Crystal, Symmetry, System, Functional, Remark, Calculated gap between filled and empty levels [eV]
In₂GaAsSb₂, "Pmn2₁, #31", -, SCAN, -, 0.000
Cd5HgS3Te3, P3m1, "Bi substituting for Te (site 2 of 3), 11.1% Bi", PBE, "doubtful: the moment doesn't fit the electron count, so bands are partly filled on this k-mesh", 0.000